Calculated properties

formula & space group & system & method & remark & surface formation energy [J/m²] \\
\hline
γ-LiFeO2 & I41/amd & (001) surface, 8.4 Å film & PBE & not the ground state & 0.50 \\
(10-10) ZrSiC2 surface & P63mc & 14.6-Å-thick slab & PBE & doubtful: the cells may differ in a second way, such as a distortion that only some of them made, so their differences needn't come from the stated change & 1.14 \\
(110) Li2AgSn surface & Fm-3m & 4.6-Å-thick slab & PET-OMat-S (machine-learned potential) & - & 0.50 \\
(111) Tl2SnCl6 surface & Fm-3m & 17.8-Å-thick slab & RPBE & doubtful: it includes the strain energy of another functional's geometry & 0.00 \\
(100) W2CoB2 surface & Immm & 9.5-Å-thick slab & PBEsol & - & 4.25 \\
CeRu2Si2 & I4/mmm & (100) surface, 8.3 Å film & PET-OMat-S (machine-learned potential) & - & 1.97 \\
VPt3 & Pm-3m & (111) surface, 9.0 Å film & PBE & - & 1.70 \\
(11-20) Pb3S2Se surface & P-3m1 & 8.4-Å-thick slab & LAK & doubtful: it includes the strain energy of another functional's geometry & 0.23 \\
(100) CaCo2As2 surface & I4/mmm & 6.0-Å-thick slab & PBE & - & 1.15 \\
(110) MnNiAlSi surface & F-43m & 8.0-Å-thick slab & MACE-MPA-0 (machine-learned potential) & - & 1.27 \\
(110) CuTlSe2 surface & I-42d & 6.2-Å-thick slab & PBE & doubtful: it includes the strain energy of another functional's geometry & 0.36 \\
(010) CoNiGe2 surface & Pmn21 & 21.3-Å-thick slab & r²SCAN & - & 2.39 \\
RhSi & P21/c & (001) surface, 5.1 Å film & MS2 & doubtful: it includes the strain energy of another functional's geometry & 1.68 \\
(100) WMo5 surface & C2/m & 7.7-Å-thick slab & r²SCAN & - & 3.27 \\
(100) NbMoAs4 surface & C2/m & 8.4-Å-thick slab & PBE & - & 0.34 \\
(11-20) Ti4C3N surface & R-3m & 7.6-Å-thick slab & r²SCAN & doubtful: it includes the strain energy of another functional's geometry & 3.70 \\